First-principles data

G0W0@ωB97X-D3(BJ)//ωB97X-D3(BJ) predicts that gaseous Cu(NMe2) (name: (dimethylamido)copper) (remark: not checked against measurements) has a binding energy of occupied level 13 (counted from the highest, with levels of like energy grouped) of 26.3 eV.
r2SCAN predicts that a Bi_Si center in sinoite (disilicon dinitride oxide) (most stable geometry for each charge state) (remark: a doubtful state; not checked against measurements) has a transition level above valence band (0/-1) of 1.87 eV, a pressure coefficient of the transition level's height above the valence band (0/-1) of 34 meV/GPa and a pressure coefficient of the transition level's depth below the conduction band (0/-1) of 33 meV/GPa.
RPBE//r²SCAN+rVV10 predicts that the reaction O-H* + WCl5 → O-WCl4* + HCl (first ligand exchange) on hydroxylated monoclinic HfO2(-111) with 2.3 terminal and 2.3 bridging OH/nm² (surface cell area 1.31 nm²) (remark: not checked against measurements; other bonds change too) has an adsorption energy before reaction (negative if bound) of -1.34 eV.
HSE06 on r²SCAN geometries predicts that an O atom (bonded to 1 In, 1 Ga and 1 Zn; 3.34 Å from the defect) at an O vacancy with one H 4.0 Å away (charge -1; as H on metal; the missing O was bonded to 2 Ga and 2 Zn; the metals nearest to the vacant site are Ga at 1.3 Å, Zn at 1.8 Å, Zn at 2.0 Å, Zn at 3.1 Å and Ga at 3.6 Å) in amorphous indium gallium zinc oxide with an atomic ratio of In:Ga:Zn = 1:3:6 (remark: such values missed their lab check; a learned potential made the glass; metals trap two of the electrons, and in HSE06 such forms are almost never as stable as charge +1; includes a lasting rearrangement of the glass) has a quadrupole coupling C_Q of ¹⁷O of 5.11 MHz.